DFT results

crystal, space group, system, functional, remark, result
CdVI4, -, "neutral vanadium antisite on the I site (next to 1 Cd and 2 V) in a sheet, 36-atom cell", HSEsol, -, calculated largest energy gap near the Fermi level 1.642 eV; calculated E_LUMO − E_HOMO 1.642 eV; total spin magnetic moment of the cell 20 μB; highest spin magnetic moment among all atomic sites 2.824 μB
ruthenium oxide (RuO2), C2/m, "(100) surface, 20.7 Å film", r2SCAN meta-GGA, -, D(E) averaged from about 0.2 eV below to about 0.2 eV above EF 0.546 states/eV per atom
TaSn4Se10, P-3m1, -, vdW-DF3-opt2, doubtful: the cell's symmetry or starting geometry may have kept it from a lower structure, D(E) averaged from about 0.4 eV below to about 0.4 eV above EF 0.209 states/eV per atom
WZrO4(110) surface, I41/amd, 5.2 Å film, MS0, -, WF 3.2 eV